Q: What does transition-state theory on r2SCAN+rVV10 give for a single Mo adatom on Cu(111) with Mg in a quarter of its top layer (remark: not checked against measurements; the added element's arrangement is assumed; the prefactor is assumed, and may be tenfold off)?
A: The surface exchange rate per path for the adatom at 25 °C is 3.4e-07 s⁻¹, the surface exchange rate per path for the adatom at 100 °C is 0.0022 s⁻¹, the surface exchange rate per path for the adatom at 250 °C is 47 s⁻¹ and the surface exchange rate per path for the adatom at 400 °C is 12000 s⁻¹.